1. ordered Hf0.25Ti0.75Se2 (P1, no. 1): SCAN (remark: doubtful: it includes the strain energy of another functional's geometry) enthalpy of mixing ΔH_mix from the P21/c end members HfSe2 and TiSe2 7.877 meV atom⁻¹